Calculated properties

MoCoPt₂ [P4/mmm] was studied in AM05+SOC, where its net magnetic moment μ equals 0.28 μB per atom.